DFT results

r²SCAN+rVV10 gives Ga2MoO6 (space group Pbcn) a D_calc of 6.05 g/cm3 and an energy of cohesion of 5.33 eV per atom.

r²SCAN+rVV10 gives RuInGa2 (space group P42/mnm) a D_calc of 7.89 g/cm3, an energy above the convex hull of competing phases of 61 meV per atom, an energy of cohesion of 4.13 eV per atom and a density of states at the Fermi level of 0.06 per eV per atom.

r²SCAN gives ZnNiSi (space group F-43m) a D_calc of 6.15 g/cm3, an energy above the convex hull of competing phases of 130 meV per atom, an energy of cohesion of 3.81 eV per atom and a density of states at the Fermi level of 0.40 per eV per atom.

r²SCAN+rVV10 predicts that Cd12Hg2GdLiS16 (space group I-42m) has a D_calc of 5.02 g/cm3, an energy above the convex hull of competing phases of 51 meV per atom and an energy of cohesion of 3.08 eV per atom.

r²SCAN+rVV10 gives Al3GaSb4 (space group R3m) a D_calc of 4.56 g/cm3, an energy above the convex hull of competing phases of 1 meV per atom and an energy of cohesion of 3.40 eV per atom.

r²SCAN+rVV10 gives MoV3CaLiO12 (space group C2/m) a D_calc of 3.75 g/cm3 and an energy of cohesion of 5.85 eV per atom.

r²SCAN gives Ti6TaZn3Ga18 (space group P4mm) a D_calc of 7.47 g/cm3, an energy of cohesion of 3.63 eV per atom and a density of states at the Fermi level of 0.256 per eV per atom.

r²SCAN predicts that Pt5V6Nb4B18 (space group P-3m1) has a D_calc of 9.57 g/cm3, an energy above the convex hull of competing phases of 97 meV per atom, an energy of cohesion of 6.51 eV per atom and a density of states at the Fermi level of 0.52 per eV per atom.